YRh2Si2 (I4/mmm), at 2 GPa
functional: MACE-MPA-0 (machine-learned potential)
frequency of the lowest Γ-point optical mode (negative values denote imaginary frequencies): 130.1 cm^-1

NbSc$_2$PbO$_6$ (#155)
functional: SevenNet-l3i5 (machine-learned potential)
frequency of the lowest Γ-point optical mode (negative values denote imaginary frequencies): -223.2 cm^-1

SnTiBa$_2$O$_6$ (#123), in the Pb$_2$TiSnO$_6$ lattice
functional: PBEsol
frequency of the lowest Γ-point optical mode (negative values denote imaginary frequencies): -164.3 cm^-1
average ε$_∞$: 5.456

LiNa$_5$F$_6$ (#12)
functional: PET-MAD-S 1.6 (machine-learned potential)
frequency of the lowest Γ-point optical mode (negative values denote imaginary frequencies): 47.04 cm^-1

Ni$_2$Co$_2$SiGe$_3$ (#6)
functional: PET-OMat-S (machine-learned potential)
frequency of the lowest Γ-point optical mode (negative values denote imaginary frequencies): 105.3 cm^-1

cubic TiSrO$_3$ (#221)
functional: PBEsol
frequency of the lowest Γ-point optical mode (negative values denote imaginary frequencies): -58.85 cm^-1

Ni$_2$Ta (#139), (100) plane strained biaxially by +2.25%, remaining dimensions unchanged
functional: MACE-MPA-0 (machine-learned potential)
frequency of the lowest Γ-point optical mode (negative values denote imaginary frequencies): 133.6 cm^-1

Rb2InGaSe4 (I-42m)
functional: PBEsol
frequency of the lowest Γ-point optical mode (negative values denote imaginary frequencies): 59.64 cm^-1

Au$_2$Hf (#139), at a pressure of 8 GPa
functional: r2SCAN
frequency of the lowest Γ-point optical mode (negative values denote imaginary frequencies): 107.1 cm^-1

TaInSe$_4$ (#65)
functional: MACE-MPA-0 (machine-learned potential)
frequency of the lowest Γ-point optical mode (negative values denote imaginary frequencies): -27.63 cm^-1

wurtzite CdS (#186), (0001) plane strained biaxially by +1.5%, remaining dimensions unchanged
functional: PBE
frequency of the lowest Γ-point optical mode (negative values denote imaginary frequencies): 45.41 cm^-1

MoTiSi$_2$ (#26)
functional: PET-MAD-S 1.6 (machine-learned potential)
frequency of the lowest Γ-point optical mode (negative values denote imaginary frequencies): 147.4 cm^-1

trigonal As1 Br1 Hg2 (P3m1)
functional: SevenNet-0 (machine-learned potential)
frequency of the lowest Γ-point optical mode (negative values denote imaginary frequencies): -71.23 cm^-1

SnGe3S4 (Cmmm)
functional: PET-OMAD-S (machine-learned potential)
frequency of the lowest Γ-point optical mode (negative values denote imaginary frequencies): -113.3 cm^-1

trigonal Te (#152), (0001)-plane biaxial strain: +2%
functional: PBEsol+D3(BJ)
frequency of the lowest Γ-point optical mode (negative values denote imaginary frequencies): 75.43 cm^-1

rhombohedral Bi$_2$Se$_3$, (0001)-plane biaxial strain: +1.6%
functional: GFN1-xTB (tight binding)
frequency of the lowest Γ-point optical mode (negative values denote imaginary frequencies): 41.14 cm^-1

fluorite CaF$_2$, (001)-plane biaxial strain: +2%
functional: WC
frequency of the lowest Γ-point optical mode (negative values denote imaginary frequencies): 246.1 cm^-1

zinc-blende InSb, (111) plane strained biaxially by +2%, remaining dimensions unchanged
functional: PBE
frequency of the lowest Γ-point optical mode (negative values denote imaginary frequencies): 155.2 cm^-1

GaSrGeH (#156)
functional: r2SCAN
frequency of the lowest Γ-point optical mode (negative values denote imaginary frequencies): 115.2 cm^-1

BaS$_2$ (#139)
functional: PBE+D3
frequency of the lowest Γ-point optical mode (negative values denote imaginary frequencies): 60.07 cm^-1

Ti$_2$ZrSr$_3$O$_9$ (#123)
functional: rigid-ion Morse (force field)
frequency of the lowest Γ-point optical mode (negative values denote imaginary frequencies): 87.73 cm^-1

WAsBi (Pmn21)
functional: PET-OMAD-S (machine-learned potential)
frequency of the lowest Γ-point optical mode (negative values denote imaginary frequencies): 54.80 cm^-1

L10 ZnPd (#123), +2% [100] uniaxial strain
functional: PW91
frequency of the lowest Γ-point optical mode (negative values denote imaginary frequencies): 148.5 cm^-1

ordered LaCl$_{1.5}$I$_{1.5}$ (#38)
functional: MACE-MPA-0+D3(BJ) (machine-learned potential)
frequency of the lowest Γ-point optical mode (negative values denote imaginary frequencies): 48.78 cm^-1